## K$_2$Pt$_3$TiCl$_{12}$ (space group P$\bar{1}$), start: HSE06
derived from G0W0 from HSE06 results
G0W0 correction to the HSE06 band gap: 1.32 eV